PBEsol molecular dynamics run on bare Si(100)-p(2×2) surface with asymmetric dimers, one impact of a neutral 25 eV H atom, incident perpendicular to a 0 K slab, targeted 0.1 Å from the uppermost Si atom, undeflected path passing 0.10 Å from a top Si atom and 1.82 Å from one 1.4 Å below the top (remark: not checked against measurements; the pseudopotentials make the closest collision's repulsion too low; one trajectory, not a mean) finished: maximum depth reached by the incident H (zero at the highest slab atom, positive into the slab) = -0.63 Å, greatest recoil energy of any of the slab's atoms = 3.64 eV